Calculated properties

crystal; space group; case; method; remark; result
rhombohedral TiSn3S8; R-3m; +2% uniaxial strain along [1-100], other dimensions held; SevenNet-l3i5 (machine-learned potential); -; "total energy per atom referenced to zero strain 1.904 meV/atom; uniaxial normal stress (compression negative) 1.259 GPa"
trigonal CdZn3SeTe3; P3m1; -; PBEsol; -; compression modulus 49 GPa
rhombohedral CoPtNi2; R-3m; -; vdW-DF; -; total magnetic moment per atom 0.86 μB/atom
Ti8Si5Ge3; C2/m; -3% biaxial strain in the (100) plane, other dimensions held; RPBE; doubtful: the average over energy may be far from the value at the Fermi level itself, and can even change the other way; DOS within ~0.4 eV of EF 0.532 states/eV per atom
rhombohedral Sc4InN5; R-3m; -; PET-OMat-S (machine-learned potential); -; heat of formation -1.51 eV atom⁻¹
monoclinic TaVO5; P2/m; +3% biaxial strain in the (001) plane, other dimensions held; PBE; -; calculated lowest direct bandgap 1.325 eV
cubic InPb; Pm-3m; on the lattice of LiPb; PBE; without LO-TO splitting; maximum zone-center phonon frequency (no LO-TO splitting) 127 1/cm
orthorhombic ZrTiN2Cl2; Pmm2; -; WC; -; calculated band gap 0.98 eV